Simulation summary

crystal  system  theory  remark  FS segregation energy with the solute in its most stable site on either fracture surface, substitutional site in bulk Mo as zero (negative = bound) [eV]
Cu located at the Σ5 (001) twist grain boundary of bcc Mo  one impurity atom per 0.99 nm²  r2SCAN  not checked against measurements  -1.66